DFT results

| Formula | Theory | Remark | Result |
|---|---|---|---|
| CH3C(CH2)CHC(CH3)CH2O + O → CH3C(CH)CHC(CH3)CH2O + OH reaction with all species adsorbed on Ru(10-11) | harmonic transition-state theory on rev-vdW-DF2 | this method missed its lab check on barriers | log10 of the forward rate constant in s⁻¹ (200 °C, per site at unit coverages) 0.7; log10 of the forward rate constant in s⁻¹ (300 °C, per site at unit coverages) 2.9; log10 of the forward rate constant in s⁻¹ (400 °C, per site at unit coverages) 4.5; log10 of the backward rate constant in s⁻¹ (300 °C, per site at unit coverages) 3.2 |
| CHOH* → COH* + H* on Mo(110) | harmonic transition-state theory on r2SCAN+rVV10//rev-vdW-DF2 | the same calculation in rev-vdW-DF2 missed its lab check on barriers | log10 of the forward rate constant in s⁻¹ (200 °C) 12.7; log10 of the forward rate constant in s⁻¹ (300 °C) 12.9; log10 of the forward rate constant in s⁻¹ (400 °C) 13.0; log10 of the backward rate constant in s⁻¹ (300 °C, per site at unit coverages) 4.2 |